Calculated properties

According to DFT-r2SCAN, a B interstitial defect (B(i)) in zinc-blende AlAs (F-43m) has a distance from the B atom to its nearest neighbour, As (charge +1) of 1.85 Å, a distance from the B atom to its nearest neighbour, Al (charge 0) of 2.17 Å and a distance from the B atom to its nearest neighbour, Al (charge -1) of 2.05 Å.